formula & symmetry & method & remark & result \\
\hline
Ca-Mg-Au-Ga compound Ca$_2$MgAu$_2$Ga$_3$ & Cm, monoclinic & DFT (r2SCAN) & - & mean Bader charge on calcium atoms 1.38 e; mean Bader charge on magnesium atoms 1.44 e; mean Bader charge on gold atoms -1.69 e; mean Bader charge on gallium atoms -0.27 e \\
barium actinium titanium nitride (BaAc$_2$TiN$_4$) & Cmcm, orthorhombic & DFT (r2SCAN) & - & electric field gradient V$_{zz}$ at Ba 7.72 ×10²¹ V/m²; asymmetry parameter of the electric field gradient at Ba 0.49; magnitude of the Ba quadrupole coupling constant 44.1 MHz; highest ν$_{NQR}$(Ba) 22.9 MHz; electric field gradient V$_{zz}$ at Ac -12.0 ×10²¹ V/m²; asymmetry parameter of the electric field gradient at Ac 0.52 \\
ZrRh3Ga2 & P-3m1 & DFT (r2SCAN) & - & number of electrons in occupied 4d states per Zr atom 2.9; occupied Zr 4d band center relative to the Fermi level -3.64 eV; number of electrons in occupied 4d states per Rh atom 8.4; occupied Rh 4d band center relative to the Fermi level -3.27 eV; number of electrons in occupied 4s states per Ga atom 1.1; occupied Ga 4s band center relative to the Fermi level -7.91 eV \\
NiRh5Pt4 & P4/mmm & DFT (r2SCAN) & - & site-resolved magnetic moment (Ni) 0.91 μ_B \\
GaSbO$_4$ & P2$_1$/c, monoclinic & DFT (r2SCAN) & - & number of electrons in occupied 4s states per Ga atom 0.5; mean energy of the filled gallium 4s states measured from the valence band edge -6.20 eV; number of electrons in occupied 4p states per Ga atom 0.7; mean energy of the filled gallium 4p states measured from the valence band edge -3.96 eV; number of electrons in occupied 5s states per Sb atom 0.7; mean energy of the filled antimony 5s states measured from the valence band edge -8.62 eV \\
Y4AuAl3 & P4/mmm & DFT (r2SCAN) & - & unscreened Drude plasma energy 3.38 eV; minimum Drude plasma frequency over polarization directions 2.58 eV; lowest bulk plasmon energy 13.10 eV; localized surface plasmon resonance quality factor −ε$_1$/ε$_2$ at 633 nm 0.12; opaque-surface solar absorptance α$_{sol}$ 42 %; light transmittance τ$_v$ of a 10 nm layer 21 % \\
silver gold oxide (Ag$_3$AuO$_2$) & R$\bar{3}$m, rhombohedral & r²SCAN shifted to the HSE06 gap & - & ordinary refractive index at 589 nm 2.67; RI at 589 nm (along c) 2.70 \\
strontium bismuth fluoride (Sr$_4$Bi$_3$F$_{17}$) & P1, triclinic & r²SCAN shifted to the HSE06 gap + spin-orbit coupling & - & photon energy hν at the 1 per micron onset of direct absorption 5.57 eV; theoretical absorption onset energy minus bandgap 0.01 eV; photon energy hν at the 10 per micron onset of direct absorption 5.68 eV; direct optical absorption coefficient α at λ = 589 nm 0.00 per μm; theoretical maximum power conversion efficiency of a 0.5 μm thick solar cell from direct absorption 0.0 % \\
barium silver oxide (Ba$_6$Ag$_3$O) & Cmc2$_1$, orthorhombic & DFT (r2SCAN) & - & plasma frequency ω$_p$ 1.32 eV; √⟨v_F²⟩ 1.76 ×10⁵ m/s; electrical resistivity times electron MFP 54.9 ×10⁻¹⁶ Ω m²; minimum plasma energy ħω_p 1.23 eV; largest principal plasma frequency 1.39 eV; ρλ product along the best axis 51.6 ×10⁻¹⁶ Ω m² \\
PdAg2F & P4/mmm & DFT (r2SCAN) & - & real part ε$_1$ of the complex permittivity for 633 nm light 2.4; imaginary part of the dielectric constant at a wavelength of 633 nm 9.9 \\
lithium thallium bismuth sulfide (Li$_2$TlBi$_3$S$_6$) & C2/m, monoclinic & DFT (r2SCAN) & - & electric field gradient V$_{zz}$ at Li 0.078 ×10²¹ V/m²; asymmetry parameter of the electric field gradient at Li 0.87; magnitude of the Li quadrupole coupling constant 0.076 MHz; highest ν$_{NQR}$(Li) 0.042 MHz; electric field gradient V$_{zz}$ at Tl -7.03 ×10²¹ V/m²; asymmetry parameter of the electric field gradient at Tl 0.63 \\
NiPTe & Pbcn, orthorhombic & r²SCAN+rVV10 & - & plasma frequency ω$_p$ 1.87 eV; √⟨v_F²⟩ 3.10 ×10⁵ m/s; electrical resistivity times electron MFP 47.2 ×10⁻¹⁶ Ω m²; minimum plasma energy ħω_p 1.70 eV; largest principal plasma frequency 2.02 eV; ρλ product along the best axis 41.2 ×10⁻¹⁶ Ω m² \\
TaCuZnGa & Pmmm & DFT (r2SCAN) & - & heat of formation -0.15 eV per atom \\
lithium samarium sulfide (Li$_3$SmS$_3$) & R$\bar{3}$, rhombohedral & DFT (r2SCAN) & 4f levels left out & theoretical band gap E$_g$ 3.24 eV \\
RbFeCl3 & C2/c & r²SCAN+U & - & bulk modulus B$_0$ 18 GPa \\
NiGeS & Pca2$_1$, orthorhombic & DFT (r2SCAN) & - & bulk modulus B$_0$ 125 GPa \\
MnInBr3 & Pnma & r²SCAN+U+rVV10 shifted to the HSE06 gap & - & refractive index at 589 nm for light polarized along a 2.36; index of refraction along b at a wavelength of 589 nm 2.38; RI at 589 nm (along c) 2.31 \\
silver scandium selenide (AgScSe$_2$) & P$\bar{3}$m1, trigonal & DFT (r2SCAN) & - & mean Bader charge on silver atoms 0.42 e; mean Bader charge on scandium atoms 1.78 e; mean Bader charge on selenium atoms -1.10 e \\
barium holmium sulfide (BaHo$_2$S$_4$) & Pnma, orthorhombic & r²SCAN+rVV10 & - & electric field gradient V$_{zz}$ at Ba 4.08 ×10²¹ V/m²; asymmetry parameter of the electric field gradient at Ba 0.72; magnitude of the Ba quadrupole coupling constant 23.3 MHz; highest ν$_{NQR}$(Ba) 12.6 MHz \\
thallium calcium plutonium bromide (TlCaPuBr$_6$) & P$\bar{3}$1c, trigonal & r²SCAN+U & - & net magnetic moment μ 0.56 μ_B/atom \\
cesium potassium technetium oxide (CsK$_2$TcO$_4$) & I$\bar{4}$2m, tetragonal & DFT (r2SCAN) & - & m$_e$* (∥ ab) 1.4 m0; effective mass of electrons along the crystallographic c axis 4.7 m0 \\
vanadium nickel phosphide (VNi$_4$P$_{16}$) & C2/c, monoclinic & DFT (r2SCAN) & - & elastic stiffness C44 82.9 GPa; elastic stiffness C55 98.9 GPa; elastic stiffness C66 92.1 GPa; elastic stiffness C15 7.2 GPa; elastic stiffness C25 -6.2 GPa; elastic stiffness C35 -0.2 GPa \\
Y-Sc-Ru-Pt compound YScRuPt & P4mm, tetragonal & DFT (r2SCAN) & - & mean Bader charge on yttrium atoms 1.61 e; mean Bader charge on scandium atoms 1.59 e; mean Bader charge on ruthenium atoms -1.55 e; mean Bader charge on platinum atoms -1.64 e \\
Sc-Nb-Mn compound Sc$_3$NbMn$_8$ & P1, triclinic & DFT (r2SCAN) & - & electric field gradient V$_{zz}$ at Nb 1.22 ×10²¹ V/m²; asymmetry parameter of the electric field gradient at Nb 0.89; magnitude of the Nb quadrupole coupling constant 9.44 MHz; highest ν$_{NQR}$(Nb) 1.47 MHz \\